Computed values

Zr6PtAs2 in P-62m by r2SCAN => calculated E_g 0.00 eV
Rh3Ir4Pt2 in No. 12 by r2SCAN => color coordinate L* 91, a* coordinate in CIELAB color space -1, b* 1, C* (CIELAB color) 2
MnRhGe in No. 189 by r2SCAN => electric field gradient V_zz at Mn -2.13 ×10²¹ V/m², manganese electric field gradient (EFG) asymmetry parameter 0.44, absolute value of eQV_zz/h at the manganese nucleus 17.0 MHz, highest NQR transition frequency for Mn 4.92 MHz, electric field gradient V_zz at Rh -0.48 ×10²¹ V/m², rhodium electric field gradient (EFG) asymmetry parameter 0.10
La2Pd3Al5 in Ibam by r2SCAN => real relative permittivity (n² − k²) at 633 nm -2.3, imaginary part of the dielectric constant at a wavelength of 633 nm 14
Mg2InCr3S8 in No. 166 by r2SCAN shifted to the HSE06 gap => calculated onset–gap separation (E_onset − E_gap) 0.11 eV, direct optical absorption onset E_onset at 10 μm⁻¹ 2.95 eV, direct optical absorption coefficient α at λ = 589 nm 0.00 per μm, ideal solar cell efficiency for a 0.5 μm thick absorber with direct absorption only 6.9 %
PtAu2F8 in No. 14 by r2SCAN => formation energy per atom -1.18 eV atom⁻¹
CsCrP2Se3S4 in No. 5 by r2SCAN+rVV10 => average chromium spin moment with its induced spin polarisation included 3 μ_B
WFeP in No. 62 by r2SCAN => d_NN(Fe–P) 2.19 Å, d_NN(W–P) 2.43 Å